With RPBE//rev-vdW-DF2, we obtain for the reaction Co(CO)3(NO)(g) + 9/2 SiH2Cl2(g) → CoSi2(s) + 5/2 SiCl2(g) + 3 CO(g) + 4 HCl(g) + NH3(g) + H2O(g) (remark: this method missed its lab check, putting depositions too far uphill) an electronic reaction energy of 4.38 eV, a reaction free energy with each gas at 1 bar (200 °C) of 0.51 eV, a reaction free energy with each gas at 1 bar (300 °C) of -0.30 eV and a reaction free energy with each gas at 1 bar (400 °C) of -1.10 eV. With rev-vdW-DF2, we obtain for the reaction Ta(N(CH3)2)5(g) + 2 SiH4(g) → TaSi2(s) + 5 CH3NCH2(g) + 13/2 H2(g) (remark: this method missed its lab check, putting depositions too far uphill) an electronic reaction energy of 5.23 eV, a reaction free energy with each gas at 1 bar (200 °C) of -1.45 eV, a reaction free energy with each gas at 1 bar (300 °C) of -2.63 eV and a reaction free energy with each gas at 1 bar (400 °C) of -3.83 eV. Calculations on the reaction 31 Ni(tmeda)Cl2(g) + 12 SiCl4(g) + 55 H2(g) → Ni31Si12(s) + 31 tmeda(g) + 110 HCl(g) (tmeda: tetramethylethylenediamine) with r2SCAN+rVV10//rev-vdW-DF2 (remark: this method missed its lab check, putting depositions too far uphill) yield an electronic reaction energy of 61.20 eV, a reaction free energy with each gas at 1 bar (200 °C) of 20.57 eV, a reaction free energy with each gas at 1 bar (300 °C) of 12.73 eV and a reaction free energy with each gas at 1 bar (400 °C) of 4.96 eV. Calculations on the reaction Ru(tmm)(CO)3(g) + 2 N2H4(g) → Ru(s) + 4 HCN(g) + 3 CO(g) + 5 H2(g) (tmm: trimethylenemethane) with r2SCAN+rVV10//rev-vdW-DF2 (remark: this method missed its lab check, putting depositions too far uphill) yield an electronic reaction energy of 7.91 eV, a reaction free energy with each gas at 1 bar (200 °C) of 0.40 eV, a reaction free energy with each gas at 1 bar (300 °C) of -0.86 eV and a reaction free energy with each gas at 1 bar (400 °C) of -2.13 eV. Calculations on the reaction Mo((CH3)3CN)2Cl2(g) + 2/3 NH3(g) → Mo(s) + 2 CH3C(CH2)CH3(g) + H2(g) + 4/3 N2(g) + 2 HCl(g) with RPBE//rev-vdW-DF2 (remark: this method missed its lab check, putting depositions too far uphill) yield an electronic reaction energy of 2.66 eV, a reaction free energy with each gas at 1 bar (200 °C) of -1.17 eV, a reaction free energy with each gas at 1 bar (300 °C) of -1.84 eV and a reaction free energy with each gas at 1 bar (400 °C) of -2.51 eV. Calculations on the reaction Rh(acac)3(g) + Al(CH3)3(g) → RhAl(s) + 6 C2H4(g) + 6 CO(g) + 3 H2(g) (acac: acetylacetonate) with optB88-vdW//rev-vdW-DF2 (remark: this method missed its lab check, putting depositions too far uphill) yield an electronic reaction energy of 9.58 eV, a reaction free energy with each gas at 1 bar (200 °C) of -0.92 eV, a reaction free energy with each gas at 1 bar (300 °C) of -2.82 eV and a reaction free energy with each gas at 1 bar (400 °C) of -4.70 eV. Calculations on the reaction IrCp(CO)2(g) + 5 O2(g) → Ir(s) + 5 CO2(g) + 2 CO(g) + 5/2 H2(g) with RPBE//rev-vdW-DF2 (remark: this method missed its lab check, putting depositions too far uphill) yield an electronic reaction energy of -18.77 eV, a reaction free energy with each gas at 1 bar (200 °C) of -21.13 eV, a reaction free energy with each gas at 1 bar (300 °C) of -21.54 eV and a reaction free energy with each gas at 1 bar (400 °C) of -21.95 eV. Calculations on the reaction TiCl4(g) + 9/2 SiH3Cl(g) → TiSi(s) + 3/2 SiHCl3(g) + 2 SiCl2(g) + 6 H2(g) with RPBE//rev-vdW-DF2 (remark: this method missed its lab check, putting depositions too far uphill) yield an electronic reaction energy of 2.87 eV, a reaction free energy with each gas at 1 bar (200 °C) of 0.50 eV, a reaction free energy with each gas at 1 bar (300 °C) of 0.06 eV and a reaction free energy with each gas at 1 bar (400 °C) of -0.38 eV. Calculations on the reaction 1/2 [RhCl(CO)2]2(g) + 3/2 H2O2(g) → Rh(s) + 2 CO2(g) + HCl(g) + H2O(g) with rev-vdW-DF2 (remark: this method missed its lab check, putting depositions too far uphill) yield an electronic reaction energy of -5.10 eV, a reaction free energy with each gas at 1 bar (200 °C) of -6.30 eV, a reaction free energy with each gas at 1 bar (300 °C) of -6.53 eV and a reaction free energy with each gas at 1 bar (400 °C) of -6.75 eV. With r2SCAN+rVV10//rev-vdW-DF2, we obtain for the reaction 3 Rh(Me-amd)(CO)2(g) + 4 SiH4(g) → Rh3Si4(s) + 9/4 HMe-amd(g) + 3/4 CH3NCCH2(g) + 3/4 HCN(g) + 6 CO(g) + 8 H2(g) (HMe-amd: N,N'-dimethylacetamidine, Me-amd: N,N'-dimethylacetamidinate) (remark: this method missed its lab check, putting depositions too far uphill) an electronic reaction energy of -0.06 eV, a reaction free energy with each gas at 1 bar (200 °C) of -7.13 eV, a reaction free energy with each gas at 1 bar (300 °C) of -8.45 eV and a reaction free energy with each gas at 1 bar (400 °C) of -9.79 eV. With r2SCAN+rVV10//rev-vdW-DF2, we obtain for the reaction Nb(N(CH3)2)5(g) + Si2H6(g) → NbSi2(s) + 5 CH3NCH2(g) + 11/2 H2(g) (remark: this method missed its lab check, putting depositions too far uphill) an electronic reaction energy of 5.18 eV, a reaction free energy with each gas at 1 bar (200 °C) of -1.40 eV, a reaction free energy with each gas at 1 bar (300 °C) of -2.57 eV and a reaction free energy with each gas at 1 bar (400 °C) of -3.75 eV. With rev-vdW-DF2, we obtain for the reaction Ti(CH3)2Cp2(g) + 2/3 Si3H8(g) → TiSi2(s) + 12/5 CpH(g) + 52/15 H2(g) (remark: this method missed its lab check, putting depositions too far uphill) an electronic reaction energy of 0.76 eV, a reaction free energy with each gas at 1 bar (200 °C) of -1.94 eV, a reaction free energy with each gas at 1 bar (300 °C) of -2.43 eV and a reaction free energy with each gas at 1 bar (400 °C) of -2.92 eV.